{"formula": "orthorhombic Ba1 F4 Mo1 O1", "sg": "Pbcm, no. 57", "xc": "HSE06", "calculated bandgap energy [eV]": 1.55}